Within r2SCAN+rVV10, an F atom (bonded to Hf, and to Co of the surface; one of 2 alike) of intact adsorbed HfF4 on uncovered (0001) face of cobalt (coverage 1.19 per nm²) is found to have a F–Hf bond length of 2.01 Å, a F(adsorbate)-Co(surface) bond distance of 2.09 Å and a height z (z = 0 at the top heavy atom of the adsorbate-free surface) of 2.3 Å.
A surface F atom (bonded to Hf, and to Mo of the adsorbate; 2.0 Å below the adsorbate-free surface's top heavy atom) beside intact adsorbed MoO2Cl2 on a-HfO2 (6.7 F/nm²) (coverage 0.84 per nm²) was studied in r2SCAN+rVV10 (remark: one small patch, and a learned potential made the glass; the surface is metastable, as it has a lower form; at best metastable, as a reacted form is lower), where its F–Hf bond length equals 2.12 Å and its F–Mo bond length to the adsorbate equals 2.18 Å.